Calculated properties

| compound | case | theory | nuclear quadrupole coupling constant of ¹⁷O [MHz] | ∫(ρ↑ − ρ↓) dV over the atom's Voronoi cell [electrons] |
|---|---|---|---|---|
| baddeleyite-type HfO2 | Pd_Hf, charge +1, spin 1/2, about C1 symmetry, nucleus: O with 3 Hf at 2.04 to 2.18 Å, 2.72 Å from the atom with the most spin | r²SCAN on HSE06 geometries | 1.36 | 0.074 |
| corundum (Al2O3) | Li_Al, charge -1, spin 1/2, about C1 symmetry, nucleus: O with 3 Al at 1.87 to 2.01 Å, with the most spin | r²SCAN on HSE06 geometries | -10.8 | 0.671 |